Simulation summary

CoFeBaP₂ (C2, No. 5) was studied in BEEF-vdW (remark: doubtful: it includes the strain energy of another functional's geometry), where its energy per atom referenced to the I4̄m2 atomic arrangement equals 3.318 meV per atom.

Within HSE, Hg₂Cd₂MgSe₅ (Imm2, No. 44) is found to have an energy per atom referenced to the I4̄m2 atomic arrangement of 0.418 meV per atom.

Within PET-OMat-S (machine-learned potential), MgHg2Zn2Te5 (C2) is found to have an energy per atom referenced to the I4̄m2 atomic arrangement of 0.063 meV per atom.

MgZn2S3 (C2221) was studied in LDA (remark: doubtful: it includes the strain energy of another functional's geometry), where its energy per atom referenced to the I4̄m2 atomic arrangement equals -0.350 meV per atom.

CdNaRbTe₂ (P2/m, No. 10) was studied in GGA-PBEsol, where its energy per atom referenced to the I4̄m2 atomic arrangement equals -12.54 meV per atom.

Within HSE12s, HfCrCN (Imma, No. 74) (remark: doubtful: it includes the strain energy of another functional's geometry) is found to have an energy per atom referenced to the I4̄m2 atomic arrangement of -9.766 meV per atom.

CaCoRuGe2 (F222) (F222 order) was studied in rev-vdW-DF2 (remark: doubtful: it includes the strain energy of another functional's geometry), where its energy per atom referenced to the I4̄m2 atomic arrangement equals -7.005 meV per atom.

Within HISS, CuRuCaSi₂ (C2, No. 5) (remark: doubtful: it includes the strain energy of another functional's geometry) is found to have an energy per atom referenced to the I4̄m2 atomic arrangement of -62.28 meV per atom.

Within vdW-DF2, ZnCuSrAs₂ (F222, No. 22) (chemically ordered, F222) (remark: doubtful: it includes the strain energy of another functional's geometry) is found to have an energy per atom referenced to the I4̄m2 atomic arrangement of 0.626 meV per atom.

Within LDA, SrCuMnGe2 (C2) (remark: not the ground state; doubtful: it includes the strain energy of another functional's geometry) is found to have an energy per atom referenced to the I4̄m2 atomic arrangement of 0.958 meV per atom.

CsLiCdSe2 (P2/c) was studied in r²SCAN, where its energy per atom referenced to the I4̄m2 atomic arrangement equals 10.59 meV per atom.

GeSc₂S₄ (Cmme, No. 67) was studied in WC (remark: doubtful: it includes the strain energy of another functional's geometry), where its energy per atom referenced to the I4̄m2 atomic arrangement equals 5.933 meV per atom.

ZnMgSrSi₂ (P4₂/mmc, No. 131) was studied in PET-OMat-S (machine-learned potential), where its energy per atom referenced to the I4̄m2 atomic arrangement equals 2.261 meV per atom.

Within GGA-PBEsol, NiTiSrAs₂ (F222, No. 22) is found to have an energy per atom referenced to the I4̄m2 atomic arrangement of 61.15 meV per atom.

NiFeCaSi₂ (C2, No. 5) was studied in vdW-DF2 (remark: doubtful: it includes the strain energy of another functional's geometry), where its energy per atom referenced to the I4̄m2 atomic arrangement equals -2.641 meV per atom.